Calculated properties

compound, space group, system, theory, remark, result
FeAlF6 (iron aluminum fluoride), No. 148, "neutral Al-site vacancy (VAl), 32-atom cell", r²SCAN+rVV10, -, net spin moment of the cell 17 μB; largest spin moment on one atom 4.218 μB
CeH2P2O6, P-3m1, "sheet, 2 layers", r²SCAN+D3(BJ), -, electron affinity 5.32 eV
Zn3Al intermetallic, No. 139, "substitutional In impurity at the Al site (InAl), 1 in 8", AM05, doubtful: it includes the strain energy of another functional's geometry, substitution energy 0.38 eV
ScMo5 intermetallic, No. 65, "(010) surface, 9.6 Å film", DFT (r2SCAN), -, density of states within about 0.2 eV of the Fermi level 1.450 states/eV per atom
RbLaTl2I6 (rubidium lanthanum thallium iodide), No. 146, "neutral Tl-site vacancy (VTl) (site 2 of 2), 30-atom cell", rMS-RPBEl, -, net spin moment of the cell 1 μB; largest spin moment on one atom 0.088 μB
Cu4C4N4Se3S, R3m, -, TPSS, doubtful: it includes the strain energy of another functional's geometry, energy of formation 0.25 eV per atom
MgTi3C (magnesium titanium carbide), No. 221, "substitutional Pb impurity at the Mg site (PbMg), 1 in 7", hybrid DFT (HSE06), -, density of states within about 0.4 eV of the Fermi level 0.424 states/eV per atom
Ag3CuF8 (silver copper fluoride), No. 166, "substitutional Cd impurity at the Cu site (CdCu), 1 in 4", DFT (r2SCAN), -, net spin moment of the cell 3 μB; largest spin moment on one atom 1.077 μB